DFT results

We ran revTPSS on ordered Hf₀.₅Ti₀.₂₅Zr₀.₂₅O₂ (I4̄) (remark: doubtful: it includes the strain energy of another functional's geometry) and found that its ΔH_mix relative to Hf₃ZrO₈ (I4̄2m) and Ti₃ZrO₈ (I4̄2m) is -21.87 meV per atom.